Computed values

1. single W atom adsorbed at a close-packed step of Mo(110): transition-state theory on r2SCAN+rVV10 (remark: this method missed its lab check on barriers; the slab's magnetism may be an artefact) rate constant k(25 °C) per path for hops along the step's lower edge 0.44 s⁻¹, rate constant k(100 °C) per path for hops along the step's lower edge 160 s⁻¹, rate constant k(250 °C) per path for hops along the step's lower edge 130000 s⁻¹, rate constant k(400 °C) per path for hops along the step's lower edge 5.3e+06 s⁻¹
2. clean (111) surface of platinum, reaction HfCpCl3 → HfCl3* + C5H5* (HfCpCl3 = trichloro(cyclopentadienyl)hafnium), 1.07 nm² cell: r2SCAN+rVV10 (remark: this method missed its lab check on barriers; a lower path may exist; its electronic state is in doubt; the saddle covers only part of the step) activation barrier from the adsorbed state 0.65 eV, TS energy relative to separated reactants -1.35 eV
3. transition state of the gas-phase ligand exchange Ru(CH3)Cp(CO)2 + SiH2Cl2 → RuCpCl(CO)2 + SiH2ClCH3, singlet path: ωB97X-D3(BJ) imaginary-mode wavenumber (magnitude) 153 cm⁻¹, Hirshfeld group charge Q of the atoms originating from the first reactant 0.53 e
4. gaseous [Mo(OMe)4]2: PBE0-D3(BJ) (remark: a ground state's spin is unsure) μ 0.02 D, E_HOMO -4.99 eV, computed HOMO/LUMO gap, ΔEH-L 3.79 eV, ZPE 882.5 kJ mol⁻¹, standard molar entropy at 298 K 792 J/(mol K), harmonic vibrational frequency of the most intense IR band 1089 cm⁻¹
5. AlN (space group P63mc), I1 stacking fault on (0001), repeated every 47 Å: HSE06 on r2SCAN geometries computed BGN 0.051 eV, VBM shift relative to the perfect crystal 0.011 eV, conduction band minimum relative to that of the pristine bulk -0.041 eV, computed bandgap of the fault-free crystal 5.596 eV
6. bare (100) face of TiN, reaction Ru(tmm)(CO)3 → Ru(tmm)(CO)2* + CO* (Ru(tmm)(CO)3 = tricarbonyl(trimethylenemethane)ruthenium) at a full inhibitor layer of ethanol (bound by EtOH → C2H5O* + ½ H2; 6.7 per nm²), 1.78 nm² cell: r2SCAN+rVV10 (remark: not checked against measurements) TS energy relative to separated reactants 1.98 eV, ETS(inhibited) − ETS(uninhibited), each at its best site 2.75 eV, adsorbed-product state energy with respect to the isolated reactants 0.85 eV
7. tetragonal (P42/nmc) Hf0.5Zr0.5O2 with La on 6.25% of the cation sites and F on 3.12% of the anion sites, stress-free, one quasi-random Hf15Zr15La2O62F2 cell: HSE06 on r2SCAN+rVV10 geometries (remark: the same calculation in r2SCAN+rVV10 missed its lab check) energy referenced to the polar Pca21 structure 42.7 meV per formula unit
8. alpha-quartz SiO2 (space group P3_221, no. 154), nearest-neighbor C_O–C_O pair, charge +1, spin 1/2, about C1 symmetry, nucleus: O with 2 Si at 1.57 to 1.64 Å, 2.87 Å from the atom with the most spin: r2SCAN on HSE06 geometries (remark: this charge is never the stable one) ¹⁷O quadrupole coupling constant -4.64 MHz, atomic spin population (Voronoi partitioning) 0.040 electrons
9. gaseous COBr2, name: carbonyl bromide: binary-encounter-Bethe (BEB) theory on Hartree-Fock orbitals with an ωB97M-V threshold (remark: not checked against measurements) total electron impact ionisation cross-section at 12 eV 0.128 Å², total electron impact ionisation cross-section at 15 eV 1.41 Å², total electron impact ionisation cross-section at 20 eV 3.62 Å², total electron impact ionisation cross-section at 30 eV 6.77 Å², total electron impact ionisation cross-section at 50 eV 9.35 Å², total electron impact ionisation cross-section at 70 eV 9.87 Å²
10. Sb-doped polar orthorhombic Hf0.5Zr0.5O2 (Pca2₁) with Sb on 18.8% of cation sites and charge-compensating vacancies on 4.69% of O sites, stress-free, one quasi-random Hf13Zr13Sb6O61 cell: DFT (r2SCAN) (remark: not checked against measurements) average ion-clamped dielectric constant ε∞ 5.12
11. the reaction Ir(MeCp)(cod)* → Ir(MeCp)* + cod* on Ir(211), cod: 1,5-cyclooctadiene: RPBE//rev-vdW-DF2 (remark: DFT didn't follow the whole path; an earlier saddle may be higher) reaction barrier measured from the adsorbed reactant 0.85 eV, transition-state level on the energy profile, with the gas-phase reactant as zero -0.28 eV
12. pristine ruthenium (0001) substrate, C atom (in C2H5Zn; bonded to 3 H and C) of the adsorbed product of the step ZnEt2 → ZnEt* + Et*, coverage 0.99 per nm²: r2SCAN+rVV10 (remark: the product may have lower forms) shortest C-H bond distance 1.09 Å, longest C-H bond distance 1.10 Å, d_C-C 1.53 Å, vertical distance above the highest heavy atom of the adsorbate-free surface 4.2 Å
13. perovskite-structured SrTiO3, (110) film at +1% biaxial strain, space group Cc, pseudocubic axes a ≤ b: DFT (PBEsol) (remark: the same calculation in PBEsol on the r2SCAN+rVV10 structure missed its lab check) ion-clamped dielectric constant in the a direction 6.11, optical dielectric constant along the b axis 6.11, cc component of the high-frequency dielectric tensor ε∞ 5.85
14. decomposition of adsorbed NH2NH to adsorbed NH2 and adsorbed NH on the Rh(111) surface: RPBE//rev-vdW-DF2 reaction barrier measured from the adsorbed reactant 0.70 eV
15. gaseous Zr(GeH3)Cl3: PBE0-D3(BJ) r(Zr-Ge) between the central atom and the ligand 2.737 Å, r(Zr-Cl) between the central atom and the ligand 2.313 Å, intrinsic atomic orbital charge on the central Zr 1.18 e, QTAIM charge on the central Zr 2.15 e
16. amorphous In-Ga-Zn oxide (In:Ga:Zn = 2:1:3), O atom (neighbours Zn at 1.85 Å (which has 3 O), Zn at 1.99 Å (4 O), In at 2.25 Å (6 O); 3.67 Å from the defect) at interstitial H (charge -1; as H on metal; nearest metals In at 1.8 Å, In at 2.5 Å, In at 2.9 Å, In at 3.2 Å and Zn at 3.3 Å): HSE06 ΔSCF on r2SCAN geometries (remark: not checked against measurements; a learned potential made the glass; usually not the lowest form at this charge; without the cell's charged background, about 0.2 eV higher per unit of positive charge) ΔEB(O 1s) with respect to the pristine-film O average -0.38 eV
17. a free-standing (100) film of 8 cation layers cut from tetragonal (P42/nmc) Hf0.5Zr0.5O2, indexed on a 3.6 × 3.6 × 5.2 Å cell, Hf and Zr in alternate planes, at -1.5% biaxial strain, bare: r2SCAN+rVV10 (remark: not checked against measurements; the film left that phase as it relaxed, and what it became depends on the search; the k-mesh can miss a band edge) ionisation energy I (mean of top and bottom faces) 5.84 eV, depth of the conduction band minimum below the vacuum level, averaged over both faces 1.94 eV, computed energy band gap (counting any surface states) 3.91 eV
18. bare Si(100) in the p(2×2) buckled-dimer reconstruction, N atom (bonded to 2 H and C, and to Si of the surface) of intact adsorbed aniline, coverage 0.85 per nm²: r2SCAN on r2SCAN+rVV10 geometries ground-state partial charge on N from Bader analysis -1.35 e, final-state partial charge on N from Bader analysis, including the charge of the core hole -1.28 e, Bader electrons gained by the adsorbate upon core-hole creation (overestimates the charge transfer) 0.28
19. In-doped SrTiO3 perovskite with 1 In on Ti sites and 1 interstitial hydrogen per 8 f.u., lowest arrangement found, stress-free, space group P1: r2SCAN+rVV10 (remark: not checked against measurements) O weight at the valence band maximum (VBM) 0.97, Ti contribution to the conduction band minimum 0.95
20. amorphous InGaZnO4 (cooled at 270 K/ps), O atom (bonded to 2 In and 2 Zn at 2.00 to 2.18 Å), defect-free, quenched sample 5: HSE06 on r2SCAN geometries (remark: such values missed their lab check; a learned potential made the glass) C_Q(¹⁷O) 1.82 MHz
21. Si(OH)2⁺ + H + 2e⁻ channel in electron ionization of gaseous SiH(OH)2: B2GP-PLYP-D3(BJ)//ωB97X-D3(BJ) (remark: not checked against measurements) Eth (thermochemical, 0 K) 10.70 eV
22. the gas-phase reaction AlHCl2 → AlHCl + Cl: a collision-limit estimate on ωB97M(2)//PBE0-D3(BJ) (remark: not checked against measurements) upper-bound log10 k(p→∞) at 200 °C, with k in s⁻¹ -37.4, upper-bound log10 k(p→∞) at 300 °C, with k in s⁻¹ -28.0, upper-bound log10 k(p→∞) at 400 °C, with k in s⁻¹ -21.3
23. gas-phase reaction AlH2Br → AlH + HBr: transition-state theory on ωB97M-V//PBE0-D3(BJ) with Lindemann falloff (remark: this method missed its lab check on main-group rates) log10 k (s⁻¹) at 300 °C in 100 Pa N2 -14.2
24. amorphous Al2O3 with 7.2 OH/nm², reaction O-H* + MoOCl4 → O-MoOCl3* + HCl at a full inhibitor layer of (dimethylamino)trimethylsilane (bound by SiMe3(NMe2) + H* → SiC3H9* + C2H7N; 2.7 per nm²), less one molecule per cell,, 1.11 nm² cell, gas at 10 Pa: transition-state theory on r2SCAN+rVV10 (remark: not checked against measurements; one patch of a glass that a learned potential made; the slab has a lower form; with estimated vibrations) log10 A (s⁻¹), reaction from the adsorbed state, 400 °C 12.2, log10 of the rate constant from the adsorbed state in s⁻¹ at 400 °C 12.3, log10 of the back-reaction rate constant in s⁻¹ at 400 °C 7.3, log10 of the reactive sticking coefficient at 400 °C -0.1